monoclinic zirconia, vacancy–Si complex (v_O–Si_Zr), charge +1, spin 1/2, on the O site with 3 Zr at a mean 2.09 Å, about C1 symmetry, nucleus: O with 1 Si at 1.68 Å and 2 Zr at 2.20 to 2.24 Å, 3.78 Å from the atom with the most spin by DD-PBE0 on HSE06 geometries (remark: this charge is never the stable one) -> isotropic ¹⁷O hyperfine coupling a -5.17 MHz, axial ¹⁷O hyperfine coupling b (A∥ = a + 2b) -1.30 MHz, quadrupole coupling eQVzz/h of ¹⁷O -4.23 MHz, net spin on the atom (in its Voronoi cell) 0.018 electrons
α-alumina [R-3c, #167], vacancy–Ga complex (v_Al–Ga_Al), charge 0, spin 3/2, about C1 symmetry, nucleus: O with 4 Al at 1.86 to 2.07 Å, 5.56 Å from the atom with the most spin by r2SCAN on HSE06 geometries (remark: a state with opposed spins is lower; the ground state is unsure; in a test radical the isotropic part was over 25% off the all-electron value) -> isotropic ¹⁷O hyperfine coupling a -13.2 MHz, axial ¹⁷O hyperfine coupling b (A∥ = a + 2b) -8.74 MHz
monoclinic HfO2 [P21/c], Mg on Hf's site next to Ta on Hf's site, charge 0, spin 1/2, about C1 symmetry, nucleus: O with 3 Hf at 2.03 to 2.15 Å, 2.81 Å from the atom with the most spin by PBEsol on HSE06 geometries (remark: this charge is never the stable one) -> isotropic ¹⁷O hyperfine coupling a -4.34 MHz, axial ¹⁷O hyperfine coupling b (A∥ = a + 2b) -10.3 MHz, quadrupole coupling eQVzz/h of ¹⁷O -1.19 MHz, net spin on the atom (in its Voronoi cell) 0.065 electrons
HfSiO4 [I41/amd], F on O's site next to N on O's site, charge -1, spin 1/2, about Cs symmetry, nucleus: O with 1 Si at 1.64 Å and 2 Hf at 2.07 to 2.34 Å, 2.88 Å from the atom with the most spin, mean of 2 alike by PBEsol on HSE06 geometries (remark: this charge is never the stable one) -> isotropic ¹⁷O hyperfine coupling a -43.2 MHz, axial ¹⁷O hyperfine coupling b (A∥ = a + 2b) -8.56 MHz, quadrupole coupling eQVzz/h of ¹⁷O -2.59 MHz, net spin on the atom (in its Voronoi cell) 0.067 electrons
periclase (magnesium oxide), vacancy–Ti complex (v_O–Ti_Mg), charge -1, spin 3/2, about C4v symmetry, nucleus: O with 6 Mg at 2.09 to 2.13 Å, 4.5 Å from the atom with the most spin, mean of 4 alike by r2SCAN on HSE06 geometries (remark: in a test radical the isotropic part was over 25% off the all-electron value) -> isotropic ¹⁷O hyperfine coupling a 2.39 MHz, axial ¹⁷O hyperfine coupling b (A∥ = a + 2b) 0.17 MHz
wurtzite zinc oxide, Tc on the Zn site, charge +2, spin 1/2, about Cs symmetry, nucleus: O with 3 Zn at 1.95 to 1.97 Å and 1 Tc at 2.15 Å, 2.15 Å from the atom with the most spin by r2SCAN on HSE06 geometries (remark: the ground state is unsure; rough, as it's sensitive to the k-mesh; in a test radical the isotropic part was over 25% off the all-electron value) -> isotropic ¹⁷O hyperfine coupling a -0.56 MHz, axial ¹⁷O hyperfine coupling b (A∥ = a + 2b) -1.65 MHz
HfZrO4 [Pc], N on O's site next to Sc on Hf's site, polar orthorhombic phase, Hf and Zr in alternate (001) planes, charge +1, spin 1/2, on the O site with 2 Hf and 1 Zr at a mean 2.11 Å, about C1 symmetry, nucleus: O with 2 Zr at 2.04 to 2.15 Å and 1 Hf at 2.09 Å, 2.58 Å from the atom with the most spin by DD-PBE0 on HSE06 geometries -> isotropic ¹⁷O hyperfine coupling a -8.84 MHz, axial ¹⁷O hyperfine coupling b (A∥ = a + 2b) -5.07 MHz, quadrupole coupling eQVzz/h of ¹⁷O 1.70 MHz, net spin on the atom (in its Voronoi cell) 0.030 electrons
beta-Ga2O3 [C2/m], Ca on Ga's site, charge 0, spin 1/2, on the Ga site with 6 O at a mean 2.00 Å, about C1 symmetry, nucleus: O with 3 Ga at 1.86 to 1.95 Å, 2.77 Å from the atom with the most spin by HSE06 hybrid DFT -> isotropic ¹⁷O hyperfine coupling a -7.43 MHz, axial ¹⁷O hyperfine coupling b (A∥ = a + 2b) -7.02 MHz, quadrupole coupling eQVzz/h of ¹⁷O 6.70 MHz, field-gradient asymmetry η 0.16, net spin on the atom (in its Voronoi cell) 0.037 electrons, net s spin on the atom (in its PAW sphere) 0.001 electrons
bixbyite indium oxide [Ia-3, #206], N–Ga complex (N_O–Ga_In), charge 0, spin 1/2, on the In site with 6 O at a mean 2.19 Å, about C1 symmetry, nucleus: O with 3 In at 2.10 to 2.20 Å and 1 Ga at 2.25 Å, 2.69 Å from the atom with the most spin by HSE06 hybrid DFT -> isotropic ¹⁷O hyperfine coupling a -24.4 MHz, axial ¹⁷O hyperfine coupling b (A∥ = a + 2b) -12.6 MHz, quadrupole coupling eQVzz/h of ¹⁷O -2.52 MHz, field-gradient asymmetry η 0.85, net spin on the atom (in its Voronoi cell) 0.070 electrons, net s spin on the atom (in its PAW sphere) 0.003 electrons
rutile TiO2 [P42/mnm], F on O's site next to Mg on Ti's site, charge 0, spin 1/2, about C1 symmetry, nucleus: O with 3 Ti at 1.93 to 2.00 Å, 2.71 Å from the atom with the most spin, mean of 2 alike by r2SCAN on HSE06 geometries (remark: this charge is never the stable one; in a test radical the isotropic part was over 25% off the all-electron value) -> isotropic ¹⁷O hyperfine coupling a -4.97 MHz, axial ¹⁷O hyperfine coupling b (A∥ = a + 2b) -5.17 MHz